Simulation summary

CrAgF4 in Pmna, orthorhombic | r2SCAN+U | nearest-neighbour Cr–F distance 1.87 Å | nearest-neighbour Ag–F distance 2.20 Å
ReCa2RbN4 in Pmn21, orthorhombic | r2SCAN | nearest-neighbour Re–N distance 1.82 Å | nearest-neighbour Ca–N distance 2.35 Å | nearest-neighbour Rb–N distance 2.86 Å
PuTlBr5 in C2/c, monoclinic | r2SCAN+rVV10 | nearest-neighbour Pu–Br distance 2.69 Å | nearest-neighbour Tl–Br distance 3.27 Å
Mn5Nb4Hf in P4/mmm, tetragonal | r2SCAN | nearest-neighbour Nb–Mn distance 2.60 Å | nearest-neighbour Hf–Mn distance 2.73 Å
MnSrAsF in P4/nmm, tetragonal | r2SCAN | nearest-neighbour Sr–F distance 2.48 Å | nearest-neighbour Mn–As distance 2.55 Å
K3Ca2PuO6 in C2/m | r2SCAN+U | nearest-neighbour Pu–O distance 2.17 Å | nearest-neighbour Ca–O distance 2.39 Å | nearest-neighbour K–O distance 2.71 Å
Cu3Sn4 in C2/m | r2SCAN | nearest-neighbour Cu–Sn distance 2.65 Å | Cu–Cu nearest-neighbor distance 2.68 Å
Ag2CuBrCl2 in Cmc21 | r2SCAN+rVV10 | nearest-neighbour Cu–Cl distance 2.28 Å | nearest-neighbour Cu–Br distance 2.40 Å | nearest-neighbour Ag–Cl distance 2.59 Å
AlScB4 in Cmmm, orthorhombic | r2SCAN | B–B nearest-neighbor distance 1.68 Å | nearest-neighbour Al–B distance 2.23 Å | nearest-neighbour Sc–B distance 2.53 Å
CH3NH3InI3 in Pm, monoclinic | r2SCAN+rVV10 | nearest-neighbour N–H distance 1.02 Å | nearest-neighbour H–C distance 1.09 Å | nearest-neighbour H–I distance 2.72 Å | nearest-neighbour In–I distance 3.02 Å
LaPdCuSn2 in P21/m | r2SCAN | nearest-neighbour Cu–Sn distance 2.60 Å | nearest-neighbour Pd–Sn distance 2.64 Å | nearest-neighbour La–Cu distance 3.24 Å
Np2YO6 in P-1, triclinic | r2SCAN+U | nearest-neighbour Np–O distance 2.08 Å | nearest-neighbour Y–O distance 2.33 Å
Hg2Cd in I4/mmm | r2SCAN | nearest-neighbour Hg–Cd distance 2.86 Å
ZnCaBaS3 in Cmcm, orthorhombic | r2SCAN | nearest-neighbour Zn–S distance 2.30 Å | nearest-neighbour Ca–S distance 2.80 Å | nearest-neighbour Ba–S distance 3.21 Å
BiHfSe in C2/m | r2SCAN+rVV10 | nearest-neighbour Hf–Se distance 2.64 Å | nearest-neighbour Bi–Hf distance 3.10 Å
SrCa2Pd6PtB2 in R-3m | r2SCAN | nearest-neighbour Pd–B distance 2.15 Å | nearest-neighbour Pd–Pt distance 2.82 Å | nearest-neighbour Sr–Pd distance 3.14 Å | nearest-neighbour Ca–Pd distance 3.21 Å
Y3FeSi3 in C2/m | r2SCAN | nearest-neighbour Fe–Si distance 2.39 Å | Si–Si nearest-neighbor distance 2.51 Å | nearest-neighbour Y–Si distance 2.91 Å
HfZr2Cu3Al3 in Amm2 | r2SCAN | nearest-neighbour Cu–Al distance 2.51 Å | nearest-neighbour Hf–Cu distance 2.72 Å | nearest-neighbour Zr–Cu distance 2.74 Å
CmBr2Cl6 in P-1, triclinic | r2SCAN+rVV10 | nearest-neighbour Br–Cl distance 2.23 Å | minimum Cm–Cl interatomic distance 2.56 Å | Cl–Cl nearest-neighbor distance 2.65 Å
Tl3AgU2Se6 in C2/m | r2SCAN+rVV10 | nearest-neighbour U–Se distance 2.82 Å | nearest-neighbour Ag–Se distance 2.89 Å | nearest-neighbour Tl–Se distance 3.23 Å
VScRbBr6 in P-31c, trigonal | r2SCAN+U+rVV10 | nearest-neighbour Sc–Br distance 2.65 Å | nearest-neighbour V–Br distance 2.65 Å | nearest-neighbour Rb–Br distance 3.37 Å
C12H24Cl2N4NiO18Sr2 in P-1, triclinic | r2SCAN+U+rVV10 | nearest-neighbour O–H distance 0.97 Å | nearest-neighbour C–H distance 1.08 Å | nearest-neighbour C–O distance 1.24 Å | nearest-neighbour C–N distance 1.33 Å | nearest-neighbour Ni–N distance 2.04 Å | nearest-neighbour H–Cl distance 2.06 Å
ZrScLiS4 in Imma, orthorhombic | r2SCAN | nearest-neighbour Li–S distance 2.42 Å | nearest-neighbour Zr–S distance 2.56 Å | nearest-neighbour Sc–S distance 2.58 Å
HfTi2As2 in P4/mbm | r2SCAN | nearest-neighbour Ti–As distance 2.66 Å | nearest-neighbour Hf–As distance 2.70 Å